DFT results

hydroxylated (1̄11) face of monoclinic-phase HfO₂ bearing 2.3 terminal and 2.3 bridging OH groups per square nanometer, F atom (in F5W; bonded to W; F-W 1.85 Å) of the adsorbed product of the step O-H* + WF6 → O-WF5* + HF, θ = 0.76 nm⁻²
functional: r²SCAN+rVV10
remark: the product may have lower forms
height along the surface normal, measured from the adsorbate-free slab's topmost heavy atom: 2.2 Å